Simulation summary

HSE06 on r²SCAN geometries predicts that Ge on Si's site at the Si core of the Lomer edge dislocation in cubic SiC (No. 216) (Burgers vector 1/2⟨110⟩, line along ⟨110⟩, glide plane (001), core structure: 5/7 ring, one defect per 12.3 Å of line) (remark: not checked against measurements; the crystal between the cell's cores is strongly sheared) has a lowest-formation-energy charge state in the dislocation core, EF at midgap of 0.00 e and a stable q (bulk site, EF − EV = Eg/2) of 0.00 e. HSE06 on r²SCAN geometries gives an interstitial Ag in PSG, P/Si = 0.125 (EF = E_CBM − Eg/2) (remark: not checked against measurements; the glass is a bond-switching model) a thermodynamically stable charge state of 1 e. HSE06 on r²SCAN geometries gives Cr on Al's site at the threading mixed (a+c) dislocation in hexagonal AlN (No. 186) (b = 1/3⟨11-23⟩, line direction [0001], slip plane (1-100), lowest-energy core found, one defect every 10.0 Å along the line) (remark: not checked against measurements) a lowest-formation-energy charge state in the dislocation core, EF at midgap of 0.00 e, a stable q (bulk site, EF − EV = Eg/2) of 0.00 e, an ε(+1/0) − E_VBM,bulk at the core of 1.77 eV, an ε(0/-1) − E_VBM,bulk at the core of 3.27 eV, a (+2/+1) transition level above the bulk valence band maximum for the defect in bulk material of 0.12 eV and a (+1/0) transition level above the bulk valence band maximum for the defect in bulk material of 2.47 eV. DD-PBE0 on r²SCAN geometries gives interstitial Y in amorphous Zr2Al2O7 (EF = E_CBM − Eg/2) (remark: not checked against measurements; a learned potential made the glass) a thermodynamically stable charge state of 3 e. HSE06 on r²SCAN geometries predicts that Mg on Si's site at the 90° Shockley partial in cubic Si (No. 227) (Burgers vector 1/6⟨112⟩, line along ⟨110⟩, glide plane (111), core structure: glide set, with the single-period reconstruction, one defect per 15.4 Å of line) (remark: not checked against measurements) has a lowest-formation-energy charge state in the dislocation core, EF at midgap of 0.00 e, a stable q (bulk site, EF − EV = Eg/2) of -1 e, an ε(0/-2) − E_VBM,bulk at the core of 0.86 eV, a (+1/0) transition level above the bulk valence band maximum for the defect in bulk material of 0.24 eV, a (0/-1) transition level above the bulk valence band maximum for the defect in bulk material of 0.45 eV and a (-1/-2) transition level above the bulk valence band maximum for the defect in bulk material of 0.81 eV. r2SCAN predicts that Si-rich a-SiN:H (13% H) containing one added Co atom (EF = E_CBM − Eg/2) (remark: not checked against measurements; the glass is a bond-switching model; no lower charge was tried) has a thermodynamically stable charge state of -1 e. r2SCAN gives interstitial K in amorphous ZnSnO3 (EF = E_CBM − Eg/2) (remark: not checked against measurements; a learned potential made the glass) a thermodynamically stable charge state of 1 e. DD-PBE0 on r²SCAN geometries gives an extra Sn atom in amorphous Ta2O5 (Fermi level at mid-gap) (remark: not checked against measurements; a learned potential made the glass) a thermodynamically stable charge state of 2 e. r²SCAN+rVV10 on r²SCAN geometries gives an extra Ge atom in amorphous sp²-bonded BN (EF = E_CBM − Eg/2) (remark: not checked against measurements; the glass is a bond-switching model; no lower charge was tried; the guest binds to a flaw of the glass in some cells) a thermodynamically stable charge state of 0.00 e. PBEsol on r²SCAN geometries predicts that an extra Au atom in OSG (SiCOH) with a methyl group on every Si (EF = E_CBM − Eg/2) (remark: not checked against measurements; the glass is a bond-switching model) has a thermodynamically stable charge state of 0.00 e. PBEsol on r²SCAN geometries gives interstitial Ga in amorphous LaAlO3 (EF = E_CBM − Eg/2) (remark: not checked against measurements; a learned potential made the glass) a thermodynamically stable charge state of 3 e. r2SCAN gives interstitial Ir in amorphous GeO2 (EF = E_CBM − Eg/2) (remark: not checked against measurements; a learned potential made the glass) a thermodynamically stable charge state of 1 e.